DFT results

| compound | symmetry | method | result |
|---|---|---|---|
| BaH2 | Pnma | r2SCAN + SOC | valence-band spin splitting Δv 0.00 meV; spin-splitting coefficient αVB 0.00 eV Å; magnitude of the conduction-band spin splitting 0.00 meV; k-linear conduction-band spin-splitting coefficient 0.00 eV Å |
| monoclinic Ca₂O₄Si | P2₁/m, no. 11 | r2SCAN + SOC | valence-band spin splitting Δv 0.00 meV; spin-splitting coefficient αVB 0.00 eV Å; magnitude of the conduction-band spin splitting 0.00 meV; k-linear conduction-band spin-splitting coefficient 0.00 eV Å |
| Cs3TeSe | P-6 | r2SCAN + SOC | valence-band spin splitting Δv 0.00 meV; spin-splitting coefficient αVB 0.14 eV Å; magnitude of the conduction-band spin splitting 0.00 meV |
| orthorhombic K₅LaO₄ | Immm, no. 71 | r2SCAN + SOC | valence-band spin splitting Δv 0.00 meV; spin-splitting coefficient αVB 0.00 eV Å; magnitude of the conduction-band spin splitting 0.00 meV; k-linear conduction-band spin-splitting coefficient 0.00 eV Å |